Crystal; Space group; Theory; Mean atomic volume [Å^3/atom]
Ta2PtCu3; R-3m; hybrid DFT (HSE06); 14.3